Calculated properties

alpha-LiAlO2 in R-3m; r2SCAN meta-GGA; avg. Bader vol. (Li) 2.8 Å³; avg. Bader vol. (Al) 3.1 Å³; avg. Bader vol. (O) 13.0 Å³